DFT results

RPBE at r2SCAN's lattice run on cubic Y2O3, Ge–H complex (Ge_Y–H_i), q = 0, point group C1 finished: d(H–O) at the defect = 1.003 angstrom
PBEsol at r2SCAN's lattice run on HfSiO4 in I41/amd, Ti on Hf's site next to interstitial H, charge 0, C1 symmetry finished: d(H–O) at the defect = 1.006 angstrom, H···O distance from the defect H atom to the nearest acceptor it points toward = 1.975 angstrom
r2SCAN run on rutile GeO2 in P42/mnm, As on Ge's site next to interstitial H, charge 0, C1 symmetry finished: d(H–O) at the defect = 0.981 angstrom, H···O distance from the defect H atom to the nearest acceptor it points toward = 1.906 angstrom, net spin magnetic moment = 0 Bohr magnetons
PBEsol at r2SCAN's lattice run on hexagonal La2O3 in P-3m1, Ge–H complex (Ge_La–H_i), q = +2, point group C1 finished: d(H–O) at the defect = 1.002 angstrom, H···O distance from the defect H atom to the nearest acceptor it points toward = 1.747 angstrom